monoclinic K2Pb2SSe2 (space group No. 12)
functional: r²SCAN+rVV10 shifted to the HSE06 gap
long-wavelength index of refraction: 2.58
ε∞: 6.67
real refractive index (589 nm): 3.11
birefringence in the long-wavelength limit: 0.546
Δn at 589 nm: 1.203
direct absorption edge (α = 1 μm⁻¹): 1.92 eV

tetragonal BrIInRb (space group No. 123)
functional: r²SCAN+rVV10
dNN(In–I): 3.42 angstrom
dNN(Rb–Br): 3.42 angstrom

monoclinic Ba3Cl2Ir (space group No. 12)
functional: r²SCAN+rVV10
density of states at the Fermi level: 0.65 per eV per atom

monoclinic Bi2HgO4 (space group No. 12)
functional: r²SCAN+rVV10
formation energy from the elements: -1.08 eV per atom